{"formula": "pristine Ru(0001)", "case": "inhibitor layer of acetone (bound by acetone → C3H5O* + ½ H2), lateral cell area: 1.57 nm²", "xc": "optB88-vdW//r2SCAN+rVV10", "remark": "r2SCAN+rVV10 missed its lab check on layers' densities and losses", "areal density at saturation (limit: no sites left, or further molecules bound more than 1.0 eV less strongly than the first) [molecules per nm²]": 5.1}